Computed values

crystal & case & functional & remark & Q_Bader of Hf (ground state) [e] & Q_Bader of Hf (final state, incl. core-hole charge) [e] \\
\hline
bare monoclinic HfO2(001) & surface Hf atom (bonded to 5 O, and to F of the adsorbate; 0.9 Å below the adsorbate-free surface's top heavy atom; Hf-O 1.92 to 2.41 Å, Hf-adsorbate F 2.08 Å) beside reacted hexafluorobutadiene (split into C4F4 (on Hf and O) and 2 × F (on Hf)), coverage 0.95 per nm² & r2SCAN on r2SCAN+rVV10 geometries & the surface is metastable, as it has a lower form; other products may be lower & 2.61 & 2.76 \\